NaZnSb (space group No. 129) was studied in SevenNet-0 (machine-learned potential), where its energy of formation equals -0.32 eV per atom. Within GGA-PBEsol, YPt2 (space group Fd-3m) is found to have a lattice constant a of 7.595 Å, a density of 14.53 g/cm³ and a mean distance to the nearest neighbour of 2.840 Å. Experimentally, it has a = 7.594 Å (MgCu2 type (C15)).